First-principles data

1. Yb2CN2O2 in P-3m1, No. 164, S_N defect, on 1 of 8 sublattice sites: r²SCAN-L (remark: doubtful: it includes the strain energy of another functional's geometry) substitution energy 4.25 eV
2. Rb2TeBr6 (rubidium hexabromotellurate(IV)) in I4/m, No. 87, S_Br defect (1-fold site), on 1 of 24 sublattice sites: hybrid DFT (HSE06) (remark: doubtful: it includes the strain energy of another functional's geometry) substitution energy 2.16 eV
3. full-Heusler Co2FeSi, As_Fe defect, on 1 of 8 sublattice sites: hybrid DFT (HSE06) (remark: doubtful: it includes the strain energy of another functional's geometry) substitution energy 2.14 eV
4. Au2Zn2In in I4/mmm, Ge substituting for In, 1 in 5: DFT (r2SCAN) substitution energy 0.86 eV
5. RuO3 (ruthenium(VI) oxide) in P6322, No. 182, P_O defect, on 1 of 18 sublattice sites: MACE-MPA-0 (machine-learned potential) substitution energy -3.66 eV
6. RbInMo2O8 (rubidium indium molybdate) in P-3m1, No. 164, F_O defect (1-fold site), on 1 of 24 sublattice sites: DFT (r2SCAN) substitution energy 0.28 eV
7. ScAu3O6 in P-1, No. 2, Zn_Au defect (site 1 of 3), on 1 of 9 sublattice sites: hybrid DFT (HSE06) (remark: doubtful: it includes the strain energy of another functional's geometry) substitution energy -1.00 eV
8. NiAg2Cu5 in Pmmm, Pt substituting for Cu (next to 2 Ag and 10 Cu), 1 in 20: r²SCAN+rVV10 substitution energy -0.88 eV